At the r2SCAN+rVV10 level, PbCe4S8 (C2/m) shows a formation energy of -1.9 eV/atom.
At the DFT (r2SCAN) level, Sc2PO (R-3m) (remark: metallic, and in good metals electrons carry most of the heat) shows an electronic thermal conductivity from the Wiedemann–Franz law at room temperature of 21 W m⁻¹ K⁻¹, a bulk modulus divided by modulus of rigidity of 1.69, a longitudinal acoustic velocity of 7.75 km/s, a transverse sound velocity of 4.46 km/s, a Debye sound velocity vD of 4.95 km/s, a T_Debye of 602 K and a κph,min of 1.5 W m⁻¹ K⁻¹.